Compound & Symmetry & Case & Theory & Remark & Result \\
\hline
D022 TiAl3 & I4/mmm & dilute Ge solute & DFT (r2SCAN) & it replaces Al; with a chemical potential of -0.31 eV for the replaced atom & enthalpy of dissolution of the solute from its elemental form -0.35 eV \\
monoclinic Al$_4$SiO$_8$ & C2/m & P atom occupying a Si lattice site (P$_\text{Si}$) & hybrid DFT (HSE06) & further charges may be stable & ε(+1/-1) − E$_v$ 4.90 eV; E$_c$ − ε(+1/-1) 1.73 eV \\
(1 0 2)-oriented orthorhombic ordered Mg$_{0.75}$Zn$_{0.25}$O surface & Pmmm & top layer Mg$_3$ZnO$_4$, then Mg$_3$ZnO$_4$, from the bulk band edges & DFT (r2SCAN) & - & E$_{vac}$ − E$_{VBM}$ 4.94 eV \\
GaN & - & Sc migration by the vacancy mechanism, wurtzite, on Ga's site, paired with a vacancy of Ga, charge -3 & hybrid DFT (HSE06) & this method missed its lab check & barrier height for (0 0 1) in-plane migration 2.31 eV \\
Na6CoSe4 & P63mc & (11-20) surface, ending in Na (out of NaSe) over Se (out of NaSe) and Na & DFT (r2SCAN) & - & surface energy γ 0.37 J/m^2 \\
orthorhombic ThSrBr$_6$ & Pmma & Li atom occupying a Sr lattice site (Li$_\text{Sr}$) & r²SCAN+rVV10 with HSE06 band edges & further charges may be stable & ε(0/-1) − E$_v$ 1.19 eV; E$_c$ − ε(0/-1) 2.62 eV \\
cubic K$_2$Te (potassium telluride) & Fm-3m & vacancy on the Te sublattice (V$_\text{Te}$) & hybrid DFT (HSE06) & further charges may be stable & ε(+2/+1) − E$_v$ 1.07 eV; E$_c$ − ε(+2/+1) 1.93 eV; ε(+1/0) − E$_v$ 2.18 eV; E$_c$ − ε(+1/0) 0.81 eV \\
Te2SO7 & Pmn21 & interstitial O & hybrid DFT (HSE06) & The perfect crystal gains by a distortion that a defect or a carrier set off in another calculation, so it is probably unstable at 0 K, and these numbers are for the undistorted form & ε(+2/+1) − E$_v$ 0.70 eV; E$_c$ − ε(+2/+1) 3.75 eV; ε(+1/0) − E$_v$ 1.12 eV; E$_c$ − ε(+1/0) 3.33 eV; ε(0/-2) − E$_v$ 1.71 eV; E$_c$ − ε(0/-2) 2.74 eV \\
tetragonal In$_2$Ba$_4$Te$_2$Se$_5$ & P4/mbm & Ni atom occupying an In lattice site (Ni$_\text{In}$) & r²SCAN+rVV10 with HSE06 band edges & - & E$_{ZPL}$ (electron capture, initial charge 0) 1.83 eV; d$_{FC}$ (electron capture, initial charge state 0) 0.40 eV; mean phonon energy E$_{ph}$ for capture of an electron by the 0 charge state 19 meV; lower limit on the Huang–Rhys factor for electron capture by a center of charge 0 21.7; classical activation energy for non-radiative electron capture by a centre of charge 0 1.26 eV; peak emission energy E$_{em}$ for electron capture at charge 0 (if radiative) 1.42 eV \\
orthorhombic LuNiO$_3$ (lutetium nickelate) & Imma & - & DFT (r2SCAN) & - & formation energy per atom -2.42 eV/atom \\
(0001)-oriented rhombohedral In$_2$Li$_3$ surface & R-3m & top layer half a plane of Li, then Li and In & DFT (r2SCAN) & - & surface energy γ 0.63 J/m^2 \\
(0 1 1)-oriented orthorhombic CuYBaS$_3$ surface & Cmcm & top layer Cu, then S & DFT (r2SCAN) & - & perpendicular relaxation of the outermost copper atoms away from the slab's central plane -0.37 Å \\
cubic scandium oxide & Ia-3 & Si–vacancy complex (Si$_\text{Sc}$–V$_\text{O}$) & PBE0 & - & pairing energy for Si$_\text{Sc}$[+1] + V$_\text{O}$[+2] → (Si$_\text{Sc}$-V$_\text{O}$)[+3] (energy cost of separating the pair) 0.68 eV; pairing energy for Si$_\text{Sc}$[+1] + V$_\text{O}$[+1] → (Si$_\text{Sc}$-V$_\text{O}$)[+2] (energy cost of separating the pair) 0.41 eV; pairing energy for Si$_\text{Sc}$[+1] + V$_\text{O}$[0] → (Si$_\text{Sc}$-V$_\text{O}$)[+1] (energy cost of separating the pair) 0.51 eV; pairing energy for Si$_\text{Sc}$[-1] + V$_\text{O}$[0] → (Si$_\text{Sc}$-V$_\text{O}$)[-1] (energy cost of separating the pair) 1.15 eV \\
(0 0 1)-oriented monoclinic GeNTe surface & C2/m & top layer N, then N, from the bulk band edges & r²SCAN+rVV10 & - & electron affinity χ 3.60 eV \\
(1 0 0)-oriented orthorhombic IrYSi surface & Pnma & top layer half a plane of Y, then Ir & DFT (r2SCAN) & - & work function Φ 2.43 eV \\
cubic Y$_3$Al$_5$O$_{12}$ (YAG) & Ia-3d & Ru interstitial migration, garnet, charge state +4, unpaired electrons: 2 & DFT (r2SCAN) & In r2SCAN a form with the displaced host atom further from the guest, or the host further rearranged, lies up to 0.2 eV below the lowest compact form & three-dimensional migration energy 1.58 eV \\
orthorhombic Ni$_3$Ta$_2$S$_8$ & Pbam & W atom occupying a Ta lattice site (W$_\text{Ta}$) & r²SCAN with HSE06 band edges & further charges may be stable & number of unpaired spins in charge state +1 0.00; number of unpaired spins in charge state 0 1 \\
orthorhombic Ir$_4$WNb$_3$ & Pmmm & neutral vacancy on the W sublattice (V$_\text{W}$), tungsten-rich environment & DFT (r2SCAN) & - & E$_f$ (unrelaxed) 2.64 eV; Δμ$_{tot}$ 0.0 μ_B \\
hexagonal AlMgLa$_3$S$_7$ & P6$_3$ & Ca atom occupying a La lattice site (Ca$_\text{La}$) & r²SCAN with HSE06 band edges & - & ε(+1/0) − E$_v$ 0.25 eV; E$_c$ − ε(+1/0) 3.12 eV; ε(0/-1) − E$_v$ 0.43 eV; E$_c$ − ε(0/-1) 2.94 eV \\
Sc$_{0.631}$In$_{0.369}$N & Fm-3m & randomly mixed alloy & DFT (r2SCAN) & - & enthalpy of mixing 33.8 meV/atom; interaction parameter Ω 0.290 eV per shared site; mass density 5.94 g cm⁻³; excess volume relative to Vegard's law 0.2 % \\
sulvanite-type copper vanadium telluride & P-43m, no. 215 & Sm substitutional on Cu, at the chemical potential limit most favorable to the defect & r²SCAN+rVV10 with HSE06 band edges & - & defect formation energy with E$_F$ halfway between the VBM and CBM 2.52 eV \\
orthorhombic YGd$_7$O$_{12}$ & I2$_1$2$_1$2$_1$ & neutral vacancy on the Gd sublattice (V$_\text{Gd}$), Wyckoff position 4b (0.25, 0.78, 0), in the Gd-rich limit & DFT (r2SCAN) & - & defect formation enthalpy ΔH$_f$ 13.20 eV \\
(0001)-oriented hexagonal Al$_5$Ba$_3$ surface & P6$_3$/mmc & top layer Ba, then Al and, on the other side, top layer Al, then Ba & DFT (r2SCAN) & - & avg. surface energy γ$_s$ 0.50 J/m^2; mean direction-averaged surface stress (tensile positive) -0.1 N/m \\
monoclinic hafnium oxide & - & Zr–O complex (Zr$_\text{Hf}$–O$_\text{i}$) & DFT (r2SCAN) & - & metastable ε(+2/+1) − E$_v$ 0.00 eV; metastable ε(+1/0) − E$_v$ 0.28 eV; metastable ε(0/-1) − E$_v$ 1.92 eV; metastable ε(-1/-2) − E$_v$ 1.36 eV \\